Within PBEsol ΔSCF on r²SCAN+rVV10 geometries, a C atom (in C10H25HfN2O; bonded to O and 3 C) of the adsorbed product of the step O-Hf(NEtMe)3* + tBuOH → O-Hf(NEtMe)2(OtBu)* + HNEtMe (earlier: Hf(NEtMe)4 binds at O-H and loses NEtMe as HNEtMe) on hydroxylated α-cristobalite SiO₂(101) (single silanols, 4.9 OH/nm²) (coverage 0.61 per nm²) (remark: not checked against measurements; the product may have lower forms) is found to have a core-level C 1s binding-energy shift (relative to C bonded to O and 3 C in gaseous tBuOH) of -0.48 eV.
Within RPBE ΔSCF on r²SCAN+rVV10 geometries, a C atom (in C4H4S; bonded to H and 2 C, and to Ru of the surface; one of 2 alike) of reacted thiophene (rearranged) on bare Ru(0001) slab (coverage 0.99 per nm²) (remark: not checked against measurements; other products may be lower) is found to have a core-level C 1s binding-energy shift (relative to C bonded to H and 2 C in gaseous thiophene, after adding the adsorbate-free surface's work function) of -1.35 eV.
Within HSE06 ΔSCF on r²SCAN+rVV10 geometries, a C atom (in C13H17HfO; bonded to 3 H and O) of the adsorbed product of the step O-H* + Hf(MeCp)2Me(OMe) → O-Hf(MeCp)2(OMe)* + CH4 on OH-terminated m-HfO₂(1̄11) (terminal OH: 2.3 nm⁻², bridging OH: 2.3 nm⁻²) (coverage 0.76 per nm²) (remark: not checked against measurements; the product may have lower forms) is found to have a core-level C 1s binding-energy shift (relative to C bonded to 3 H and O in gaseous Hf(MeCp)2Me(OMe)) of -0.37 eV.